| crystal | space group | method | heat of formation [eV/atom] |
|---|---|---|---|
| La2CuAu3Ge4 | P-4m2 | DFT-r2SCAN | -0.6 |
| Cs3NaIrO6 | R-3c | DFT-r2SCAN | -1.3 |
| ZnBa4 | I4/mmm, #139 | DFT-r2SCAN | -0.1 |
| NaInAsO4F | C2/c, #15 | DFT-r2SCAN | -2.0 |
| Ru4SrP3 | P4/mmm, #123 | DFT-r2SCAN | -0.8 |
| SnMnBa2O6 | Fm-3m, #225 | r2SCAN+U | -2.5 |
| YNi2Cu4 | I4/mmm | DFT-r2SCAN | -0.1 |
| CoHgCuF6 | C2/c, #15 | r2SCAN+U | -1.9 |
| OsSr2H6 | Fm-3m, #225 | DFT-r2SCAN | -0.7 |
| BiY3Te2 | Immm, #71 | r2SCAN+rVV10 | -1.4 |
| NpScCaO6 | P-31c, #163 | DFT-r2SCAN | -3.2 |
| MgCd2NpO6 | P21/c | DFT-r2SCAN | -2.3 |
| NiKRb2Br6 | P21/c, #14 | r2SCAN+U+rVV10 | -1.3 |
| PtSc2 | P-62m, #189 | DFT-r2SCAN | -1.0 |
| PaBaLiTe3 | P21/m, #11 | r2SCAN+rVV10 | -1.4 |
| Sn13Rh4Pr3 | Pm-3n, #223 | DFT-r2SCAN | -0.6 |